Computed values

## tetragonal MgPt5Ga intermetallic (space group P4/mmm)
r2SCAN results
interband ε2 (3 eV): 14
interband ε2 (5 eV): 5.7

## Ga6Al5 (space group C2/m)
r2SCAN results
interband ε2 (3 eV): 9.6
interband ε2 (5 eV): 1.7

## La2MgRh3Ga4 (space group P-4m2)
r2SCAN results
interband ε2 (0.5 eV): 98
interband ε2 (0.75 eV): 55
interband ε2 (1 eV): 38
interband ε2 (1.25 eV): 27
interband ε2 (1.5 eV): 20
interband ε2 (2 eV): 15

## rhombohedral Mg2PtCu3 intermetallic (space group R-3m)
r2SCAN results
interband ε2 (3 eV): 8.5
interband ε2 (5 eV): 5.1

## hexagonal LaNiPdGa intermetallic (space group P-6m2)
r2SCAN results
interband ε2 (3 eV): 9.4
interband ε2 (5 eV): 5.9

## monoclinic Ti3Rh2Pt2 intermetallic (space group C2/m)
r2SCAN results
interband ε2 (3 eV): 27
interband ε2 (5 eV): 11

## tetragonal Pt2AgB2 (platinum silver boride) (space group I4/mmm)
r2SCAN results
interband ε2 (3 eV): 17
interband ε2 (5 eV): 7.5

## tetragonal LaSc2Co intermetallic (space group P4/mmm)
r2SCAN results
interband ε2 (3 eV): 11
interband ε2 (5 eV): 5.8